Computed values

[PBE] AlIn2GaN2As2 (space group P2): mean distance from In to its 2 nearest neighbours = 2.321 Å, mean distance from Al to its 2 nearest neighbours = 1.947 Å
[PBEsol] In3GaN2As2 (space group Fmm2): mean distance from In to its 2 nearest neighbours = 2.256 Å